crystal	theory	remark	ΔE_diss(0 K) [eV]
gas-phase dissociation RhCp(SMe2)⁺ → RhCp⁺ + Me2S	ωB97M-V//ωB97X-D3(BJ)	not checked against measurements	2.00
decomposition of gaseous CHF₂Br⁻ (loosely associated fragments) into neutral CF₂Br and the H⁻ anion	ωB97M-V//ωB97X-D3(BJ)	not checked against measurements	4.31